DFT results

We ran PBEsol with a finer k-mesh on r²SCAN+rVV10 geometries on a shorted capacitor of monoclinic (P21/c) ZrO2 (001) between W(110) electrodes (8 cation planes thick, clamped to the polar phase's lattice, twofold axis a along the polar phase's long axis, bcc W strained to fit the film, abrupt single-domain model) (remark: the same calculation in HSE06 missed its lab check) and found that its Schottky barrier for electrons, averaged over the two electrodes is 0.66 eV and its hole barrier height averaged over both interfaces is 2.97 eV.
We ran PBEsol with a finer k-mesh on r²SCAN+rVV10 geometries on a hexagonal wurtzite Al₀.₆₇Sc₀.₃₃N(0001) slab between the Ru-terminated (001) surfaces of two RuAl electrodes shorted together (thickness 8 cation layers, zigzag-chain ordering of the minority cation, RuAl in the CsCl structure strained to the film's in-plane lattice, single domain, abrupt interfaces) (remark: the same calculation in HSE06 missed its lab check; the electrode is strained by up to 5.5%) and found that its electron barrier Φ_e at the interface with negative bound polarization charge is 1.14 eV, its φ_Bn at the interface where P points from the film into the electrode is 0.58 eV, its depth of the valence-band maximum below the electrode Fermi level (P away from the interface) is 1.53 eV and its hole Schottky barrier height with polarization pointing toward the interface is 2.09 eV.
When a wurtzite Zn₀.₆₇Mg₀.₃₃O(0001) film sandwiched between two Ir(111) electrodes under short-circuit boundary conditions (single-domain film of 8 cation layers, minority cations ordered in zigzag chains, sharp interfaces, fcc Ir electrodes strained to the film lattice) is calculated with PBEsol on r²SCAN+rVV10 geometries (remark: the same calculation in HSE06 missed its lab check; a band edge is near the Fermi level in r2SCAN+rVV10, so carriers may spill into the film), the electron barrier Φ_e at the interface with negative bound polarization charge is -0.24 eV, the φ_Bn at the interface where P points from the film into the electrode is 0.63 eV, the depth of the valence-band maximum below the electrode Fermi level (P away from the interface) is 1.85 eV and the hole Schottky barrier height with polarization pointing toward the interface is 0.98 eV.
We ran PBEsol with a finer k-mesh on r²SCAN+rVV10 geometries on a shorted capacitor of wurtzite ZnO (0001) between Si-ended NiSi2(111) electrodes (8 cation planes thick, fluorite-type NiSi2 strained to fit the film, abrupt single-domain model) (remark: the same calculation in HSE06 missed its lab check; carriers spilled into the film in r2SCAN+rVV10, so barriers and fields reflect a pinned band edge, not the interface) and found that its electron barrier Φ_e at the interface with negative bound polarization charge is -0.65 eV, its φ_Bn at the interface where P points from the film into the electrode is -0.19 eV, its depth of the valence-band maximum below the electrode Fermi level (P away from the interface) is 1.36 eV and its hole Schottky barrier height with polarization pointing toward the interface is 0.89 eV.
We ran PBEsol on r²SCAN+rVV10 geometries on a tetragonal PbZr₀.₅Ti₀.₅O₃(001) film (space group P4mm) between two short-circuited NbO₂-terminated SrNbO₃(001) electrodes (17 cation planes thick, ending in PbO, ordered alloy, cubic perovskite SrNbO3 strained to fit the film, abrupt single-domain model) (remark: the same calculation in HSE06 missed its lab check; sensitive to spin; carriers spilled into the film in r2SCAN+rVV10, so barriers and fields reflect a pinned band edge, not the interface) and found that its electron barrier Φ_e at the interface with negative bound polarization charge is 0.08 eV, its φ_Bn at the interface where P points from the film into the electrode is -0.36 eV, its depth of the valence-band maximum below the electrode Fermi level (P away from the interface) is 2.32 eV and its hole Schottky barrier height with polarization pointing toward the interface is 2.76 eV.
When a shorted capacitor of tetragonal (P4mm) BaTiO3 (001) between RuO2-ended SrRuO3(001) electrodes (17 cation planes thick, ending in BaO, cubic perovskite SrRuO3 strained to fit the film, abrupt single-domain model, with La in place of all the outermost cations at its top interface, polarized away from the top interface, reached by spontaneous reversal from the opposite polarity) is calculated with r²SCAN+rVV10 (remark: the same calculation in HSE06 missed its lab check; sensitive to spin; a band edge is near the Fermi level in r2SCAN+rVV10, so carriers may spill into the film), the electron barrier Φ_e at the interface with negative bound polarization charge is 0.37 eV, the φ_Bn at the interface where P points from the film into the electrode is 0.14 eV, the depth of the valence-band maximum below the electrode Fermi level (P away from the interface) is 1.85 eV and the hole Schottky barrier height with polarization pointing toward the interface is 2.09 eV.
We ran LDA on r²SCAN+rVV10 geometries on the short-circuited Ru(0001)/Pca2_1-Hf₀.₅Zr₀.₅O₂(111)/Ru(0001) heterostructure (6 cation planes thick, ordered alloy, hcp Ru strained to fit the film, abrupt single-domain model, polarization counted from cubic fluorite, with 1/2 O added and 1/2 H added for each outermost cation at its top interface, polarized toward the top interface) (remark: the same calculation in HSE06 missed its lab check; the film became distorted at an interface) and found that its electron barrier Φ_e at the interface with negative bound polarization charge is 1.66 eV, its φ_Bn at the interface where P points from the film into the electrode is 2.22 eV, its depth of the valence-band maximum below the electrode Fermi level (P away from the interface) is 2.37 eV and its hole Schottky barrier height with polarization pointing toward the interface is 1.81 eV.
We ran RPBE on r²SCAN+rVV10 geometries on a shorted capacitor of tetragonal (P4mm) BaTiO3 (001) between Ru-ended RuAl(001) electrodes (16 cation planes thick, ending in TiO2 below and BaO above, CsCl-type RuAl strained to fit the film, abrupt single-domain model, polarized away from the top interface) (remark: the same calculation in HSE06 missed its lab check; the electrode is strained by up to 5.9%; carriers spilled into the film in r2SCAN+rVV10, so barriers and fields reflect a pinned band edge, not the interface) and found that its electron barrier Φ_e at the interface with negative bound polarization charge is -0.11 eV, its φ_Bn at the interface where P points from the film into the electrode is -0.07 eV, its depth of the valence-band maximum below the electrode Fermi level (P away from the interface) is 2.02 eV and its hole Schottky barrier height with polarization pointing toward the interface is 1.98 eV.
When a tetragonal BaTiO₃(001) film (space group P4mm) between two short-circuited MoO₂-terminated SrMoO₃(001) electrodes (17-cation-layer film, BaO termination, SrMoO₃ (cubic perovskite) strained to the film lattice, abrupt monodomain model) is calculated with TASK on r²SCAN+rVV10 geometries (remark: the same calculation in HSE06 missed its lab check; carriers spilled into the film in r2SCAN+rVV10, so barriers and fields reflect a pinned band edge, not the interface), the electron barrier Φ_e at the interface with negative bound polarization charge is 0.30 eV, the φ_Bn at the interface where P points from the film into the electrode is -0.34 eV, the depth of the valence-band maximum below the electrode Fermi level (P away from the interface) is 2.30 eV and the hole Schottky barrier height with polarization pointing toward the interface is 2.94 eV.
We ran PBEsol with a finer k-mesh on r²SCAN+rVV10 geometries on a shorted capacitor of wurtzite AlN (0001) between Ti-ended TiB2(0001) electrodes (8 cation planes thick, AlB2-type TiB2 strained to fit the film, abrupt single-domain model) (remark: the same calculation in HSE06 missed its lab check) and found that its electron barrier Φ_e at the interface with negative bound polarization charge is 0.37 eV, its φ_Bn at the interface where P points from the film into the electrode is 2.25 eV, its depth of the valence-band maximum below the electrode Fermi level (P away from the interface) is 3.90 eV and its hole Schottky barrier height with polarization pointing toward the interface is 2.02 eV.
We ran HSE06 band edges on the r²SCAN+rVV10 line-up on a shorted capacitor of wurtzite AlN (0001) between RhAl(110) electrodes (8 cation planes thick, CsCl-type RhAl strained to fit the film, abrupt single-domain model) (remark: this method missed its lab check; the electrode is strained by up to 6.4%; sensitive to the k-mesh) and found that its electron barrier Φ_e at the interface with negative bound polarization charge is 3.21 eV, its φ_Bn at the interface where P points from the film into the electrode is 3.07 eV, its depth of the valence-band maximum below the electrode Fermi level (P away from the interface) is 2.45 eV and its hole Schottky barrier height with polarization pointing toward the interface is 2.60 eV.
When the Ru(0001)/w-GaN(0001)/Ru(0001) junction in short circuit (8 cation planes thick, hcp Ru strained to fit the film, abrupt single-domain model) is calculated with self-consistent HSE06 on r²SCAN+rVV10 geometries (remark: the same calculation in HSE06 missed its lab check; in GaN, electron barriers came out too high and hole barriers too low; a hybrid is unreliable in the metal), the electron barrier Φ_e at the interface with negative bound polarization charge is 1.53 eV, the φ_Bn at the interface where P points from the film into the electrode is 2.05 eV, the depth of the valence-band maximum below the electrode Fermi level (P away from the interface) is 1.71 eV and the hole Schottky barrier height with polarization pointing toward the interface is 1.19 eV.
When a metal-ferroelectric-metal stack of (111)-oriented Pca2_1 HfO₂ and V-terminated VN(111) at zero bias (6-cation-layer film, NaCl-type VN coherently strained to it, single domain, atomically abrupt interfaces, cubic fluorite as the polarization reference) is calculated with spin-polarized r²SCAN+rVV10 on geometries relaxed without spin (remark: the same calculation in HSE06 missed its lab check; the electrode is strained by up to 7.3%; an electrode reconstructed), the electron barrier Φ_e at the interface with negative bound polarization charge is 1.31 eV, the φ_Bn at the interface where P points from the film into the electrode is 1.52 eV, the depth of the valence-band maximum below the electrode Fermi level (P away from the interface) is 3.65 eV and the hole Schottky barrier height with polarization pointing toward the interface is 3.44 eV.
When a wurtzite Al₀.₆₇Sc₀.₃₃N(0001) film sandwiched between two Pt(111) electrodes under short-circuit boundary conditions (8 cation planes thick, ordered alloy with zigzag chains of the rarer cation, fcc Pt strained to fit the film, abrupt single-domain model, with Al in place of all the outermost cations at its top interface, polarized toward the top interface) is calculated with LDA on r²SCAN+rVV10 geometries (remark: the same calculation in HSE06 missed its lab check), the electron barrier Φ_e at the interface with negative bound polarization charge is 1.40 eV, the φ_Bn at the interface where P points from the film into the electrode is 1.53 eV, the depth of the valence-band maximum below the electrode Fermi level (P away from the interface) is 1.31 eV and the hole Schottky barrier height with polarization pointing toward the interface is 1.17 eV.
When a hexagonal wurtzite Al₀.₆₇Sc₀.₃₃N(0001) slab between the N-terminated (111) surfaces of two ZrN electrodes shorted together (8 cation layers thick, ordered alloy with minority cations in zigzag chains, rock-salt ZrN strained to match the film, abrupt interfaces, single domain) is calculated with self-consistent HSE06 on r²SCAN+rVV10 geometries (remark: the same calculation in HSE06 missed its lab check; an electrode reconstructed; a hybrid is unreliable in the metal), the electron barrier Φ_e at the interface with negative bound polarization charge is 2.55 eV, the φ_Bn at the interface where P points from the film into the electrode is 1.67 eV, the depth of the valence-band maximum below the electrode Fermi level (P away from the interface) is 1.49 eV and the hole Schottky barrier height with polarization pointing toward the interface is 2.37 eV.
We ran TASK on r²SCAN+rVV10 geometries on a shorted capacitor of polar (Pca21) Hf0.5Zr0.5O2 (001) between W(110) electrodes (8 cation planes thick, ordered alloy, bcc W strained to fit the film, abrupt single-domain model, polarization counted from cubic fluorite, with 1/2 F added for each outermost cation at its top interface, polarized toward the top interface) (remark: the same calculation in HSE06 missed its lab check) and found that its electron barrier Φ_e at the interface with negative bound polarization charge is 2.05 eV, its φ_Bn at the interface where P points from the film into the electrode is 2.36 eV, its depth of the valence-band maximum below the electrode Fermi level (P away from the interface) is 3.32 eV and its hole Schottky barrier height with polarization pointing toward the interface is 3.01 eV.
When a hexagonal wurtzite Al₀.₇₅Sc₀.₂₅N(0001) slab between the Si-terminated (111) surfaces of two CoSi₂ electrodes shorted together (8 cation planes thick, ordered alloy with zigzag chains of the rarer cation, fluorite-type CoSi2 strained to fit the film, abrupt single-domain model) is calculated with PBEsol on r²SCAN+rVV10 geometries (remark: the same calculation in HSE06 missed its lab check; an electrode reconstructed), the electron barrier Φ_e at the interface with negative bound polarization charge is 1.16 eV, the φ_Bn at the interface where P points from the film into the electrode is 1.58 eV, the depth of the valence-band maximum below the electrode Fermi level (P away from the interface) is 2.44 eV and the hole Schottky barrier height with polarization pointing toward the interface is 2.02 eV.
When a hexagonal wurtzite AlN(0001) slab between the C-terminated (111) surfaces of two TiC electrodes shorted together (MFM stack with abrupt interfaces, single-domain FE of 8 cation layers, rock-salt-phase TiC strained to the FE lattice) is calculated with RPBE on r²SCAN+rVV10 geometries (remark: the same calculation in HSE06 missed its lab check), the electron barrier Φ_e at the interface with negative bound polarization charge is 1.08 eV, the φ_Bn at the interface where P points from the film into the electrode is 3.56 eV, the depth of the valence-band maximum below the electrode Fermi level (P away from the interface) is 3.32 eV and the hole Schottky barrier height with polarization pointing toward the interface is 0.84 eV.
We ran PBEsol with a finer k-mesh on r²SCAN+rVV10 geometries on a shorted capacitor of polar (Pca21) HfO2 (001) between V(110) electrodes (8 cation planes thick, bcc V strained to fit the film, abrupt single-domain model, polarization counted from cubic fluorite) (remark: the same calculation in HSE06 missed its lab check) and found that its electron barrier Φ_e at the interface with negative bound polarization charge is 1.15 eV, its φ_Bn at the interface where P points from the film into the electrode is 0.86 eV, its depth of the valence-band maximum below the electrode Fermi level (P away from the interface) is 3.22 eV and its hole Schottky barrier height with polarization pointing toward the interface is 3.51 eV.
When ferroelectric t-PbZr₀.₅Ti₀.₅O₃(001) (P4mm) between (001)-oriented platinum plates with no voltage across them (17 cation planes thick, ending in PbO, ordered alloy, fcc Pt strained to fit the film, abrupt single-domain model) is calculated with TASK on r²SCAN+rVV10 geometries (remark: the same calculation in HSE06 missed its lab check), the electron barrier Φ_e at the interface with negative bound polarization charge is 2.31 eV, the φ_Bn at the interface where P points from the film into the electrode is 1.76 eV, the depth of the valence-band maximum below the electrode Fermi level (P away from the interface) is 1.10 eV and the hole Schottky barrier height with polarization pointing toward the interface is 1.65 eV.
When a shorted Hf₀.₅Zr₀.₅O₂-based FeCAP (Pca21 phase, (001) orientation) with Ta(001) electrodes (film: 8 cation layers, ordered alloy, single domain, electrodes: BCC Ta strained to film, interfaces: abrupt, polarization reference: cubic fluorite) is calculated with PBEsol on r²SCAN+rVV10 geometries (remark: the same calculation in HSE06 missed its lab check), the electron barrier Φ_e at the interface with negative bound polarization charge is 1.15 eV, the φ_Bn at the interface where P points from the film into the electrode is 0.84 eV, the depth of the valence-band maximum below the electrode Fermi level (P away from the interface) is 2.88 eV and the hole Schottky barrier height with polarization pointing toward the interface is 3.19 eV.
We ran RPBE on r²SCAN+rVV10 geometries on a shorted capacitor of polar (Pca21) ZrO2 (001) between W-ended WN(0001) electrodes (8 cation planes thick, NiAs-type WN strained to fit the film, abrupt single-domain model, polarization counted from cubic fluorite) (remark: the same calculation in HSE06 missed its lab check; the electrode is strained by up to 6.8%) and found that its electron barrier Φ_e at the interface with negative bound polarization charge is 1.74 eV, its φ_Bn at the interface where P points from the film into the electrode is 1.73 eV, its depth of the valence-band maximum below the electrode Fermi level (P away from the interface) is 2.23 eV and its hole Schottky barrier height with polarization pointing toward the interface is 2.24 eV.
When a shorted capacitor of tetragonal (P4mm) PbTiO3 (001) between RuO2-ended SrRuO3(001) electrodes (17 cation planes thick, ending in PbO, at -2% biaxial strain, cubic perovskite SrRuO3 strained to fit the film, abrupt single-domain model) is calculated with TASK on r²SCAN+rVV10 geometries (remark: the same calculation in HSE06 missed its lab check; sensitive to spin; carriers spilled into the film in r2SCAN+rVV10, so barriers and fields reflect a pinned band edge, not the interface), the electron barrier Φ_e at the interface with negative bound polarization charge is 1.87 eV, the φ_Bn at the interface where P points from the film into the electrode is -0.27 eV, the depth of the valence-band maximum below the electrode Fermi level (P away from the interface) is 0.70 eV and the hole Schottky barrier height with polarization pointing toward the interface is 2.84 eV.
We ran TASK on r²SCAN+rVV10 geometries on a shorted capacitor of tetragonal (P4mm) KNbO3 (001) between TiC(001) electrodes (17 cation planes thick, ending in KO, rock-salt TiC strained to fit the film, abrupt single-domain model) (remark: the same calculation in HSE06 missed its lab check; the electrode is strained by up to 8.1%; sensitive to the k-mesh; carriers spilled into the film in r2SCAN+rVV10, so barriers and fields reflect a pinned band edge, not the interface) and found that its electron barrier Φ_e at the interface with negative bound polarization charge is 0.39 eV, its φ_Bn at the interface where P points from the film into the electrode is -0.56 eV, its depth of the valence-band maximum below the electrode Fermi level (P away from the interface) is 2.04 eV and its hole Schottky barrier height with polarization pointing toward the interface is 2.99 eV.